r²SCAN with HSE06's shift gives amorphous 62.6SiO2·25.7MgO·7.3Al2O3·4.5B2O3 (remark: a learned potential made the glass) a theoretical Tauc optical gap of 6.376 eV and a n at 633 nm of 1.543.